InGaLa<sub>2</sub>O<sub>6</sub> [P4/mmm, no. 123] by PBE (remark: doubtful) → direction-averaged hole mass m<sub>h</sub> (harmonic mean) 0.615 m_e